Calculations on the first intermediate in the aqueous cleavage of the W-O bond of WO2(OH)-OWO2OH (a cluster model of WO3) by HF2⁻ (2 further explicit waters, etchant at 1 mol/L, a path on which the metal first binds the new group; at this point: with the bond whole and a new group other than water on the metal) with B3LYP-D4/C-PCM yield a W(central)–O(leaving) bond length of 1.933 angstrom, an interatomic distance between W and F in the new bond of 1.933 angstrom and an angle θ between the newly formed bond and the bond to the leaving group (LG) of 153 deg.